Calculated properties

When an ordered monolayer of the phosphonic acid C11H26NO3P (R-PO(OH)2 → RPO3H* + ½ H2, R = 11-aminoundecyl) on bare Cu(111) surface (5.21 molecules/nm², 2 per cell) is calculated with optB88-vdW on rev-vdW-DF2 geometries (remark: not checked against measurements; noisy by about 0.05 eV), the φ (uncoated substrate) is 5.09 eV.